{"compound": "a-InGaZnO4 (cooling rate 270 K/ps)", "system": "Zn atom (bonded to 4 O; 1.94 Å from the defect) at an O vacancy (charge +2; the missing O was bonded to 2 In and 2 Zn; nearest metals Zn at 1.6 Å, Zn at 1.9 Å, In at 2.5 Å, In at 2.6 Å and Ga at 3.0 Å)", "method": "HSE06 on r2SCAN geometries", "remark": "such values missed their lab check; a learned potential made the glass; includes a lasting rearrangement of the glass", "QCC C_Q for Zn-67 [MHz]": 21.2}